First-principles data

La2ZrO5 (space group P21/m) by GGA-PBE → formation energy -3.45 eV per atom
cesium hafnium fluoride CsHfF₅ (space group Amm2, #38) by PBE0 → formation energy -3.68 eV per atom
potassium silver manganese telluride K₂Ag₃Mn₃Te₆ (space group Imm2, #44) by r²SCAN+rVV10 → formation energy -0.56 eV per atom
Rb2La2ZnTe5 (space group P21/m) by r²SCAN+rVV10 → formation energy -1.46 eV per atom
gold indium selenide AuInSe₂ (space group I4̄2m, #121) by r²SCAN+rVV10 → formation energy -0.43 eV per atom
Fe2NiRh (space group Pm-3m) by r²SCAN → formation energy -0.08 eV per atom
O6 Pb2 Sb1 Y1 (space group Fm3̄m, #225) by r²SCAN → formation energy -2.01 eV per atom
sodium rhenium oxide NaReO₄ (space group I4₁/amd, #141) by r²SCAN+rVV10 → formation energy -1.96 eV per atom; vs measured: NaReO4 (I41/a): formation enthalpy -249.4 kcal/mol (298 K)
Ba3 C3 Ir1 N3 (space group R3̄c, #167) by r²SCAN → formation energy -0.68 eV per atom
magnesium iron chromium oxide MgFeCrO₄ (space group Imma, #74) by r²SCAN+U → formation energy -2.36 eV per atom
rubidium sodium hafnium fluoride RbNaHfF₆ (space group Cmcm, #63) by r²SCAN → formation energy -3.64 eV per atom
CrB2 (space group P63/mmc), no spin by r²SCAN → formation energy -0.18 eV per atom; vs measured: CrB2 (hexagonal, P6/mmm): formation enthalpy -129.8 kJ/mol